Simulation summary

According to r²SCAN+rVV10, La4SnSe3 [I4/mmm] has an E$_f$ of -1.96 eV/atom.

At the r²SCAN+U shifted to the HSE06 gap level, CoMn(PO$_4$)$_2$ [No. 1] shows a long-wavelength refractive index of 1.97, an optical dielectric constant of 3.88, a refractive index n (λ = 589 nm) of 2.16, an optical birefringence (λ → ∞) of 0.040, a birefringence at a wavelength of 589 nm of 0.128 and a threshold energy for direct absorption of 1 per micrometer of 2.22 eV.